{"formula": "Cr1 Li1 Ru2", "sg": "Fm-3m, no. 225", "xc": "PBEsol", "volume [Å3/atom]": 12}